Zr2NbCN2 (I4/mmm), (001) surface / DFT-r2SCAN / specific surface energy 1.2 J m-2